Simulation summary

| Crystal | Symmetry | Method | net spin moment [μB per atom] |
|---|---|---|---|
| Pd2Be | I4/mmm | r²SCAN | 0.00 |